[r²SCAN] Ti3SnO (Cmcm): nearest-neighbour bond length d(Ti–O) = 2.09 Å, nearest-neighbour bond length d(Ti–Sn) = 2.78 Å
[r2SCAN+U] delafossite cuprous ferrite (R-3m, rhombohedral): nearest-neighbour bond length d(Cu–O) = 1.83 Å, nearest-neighbour bond length d(Fe–O) = 2.03 Å